According to transition-state theory on ωB97M-V//r2SCAN+rVV10, the reaction O-H* + HfCp(NMe2)3 → O-Hf(C5H5)(NMe2)2* + HNMe2 (HfCp(NMe2)3 = (cyclopentadienyl)tris(dimethylamido)hafnium) at a full inhibitor layer of 2,2,6,6-tetramethyl-3,5-heptanedione (enol) (bound by Hthd + OH* → C11H19O2* + H2O; 1.4 per nm²) on amorphous SiO₂ surface bearing 4.1 OH groups per nm² (1.45 nm² periodic slab, gas held at 10 Pa) (remark: not checked against measurements; one patch of a glass that a learned potential made; the reference layer relaxed to a lower form; the slab has a lower form; with estimated vibrations) has an Arrhenius activation energy E_a with the adsorbed state as initial state, T = 250 °C of 1.25 eV, a log10[k(250 °C)/s⁻¹] for the adsorbed precursor state reacting of -2.5, a log10 of the reverse rate constant in s⁻¹ at 250 °C of 7.8 and a log10 of the reaction probability per surface collision at 250 °C of -12.3.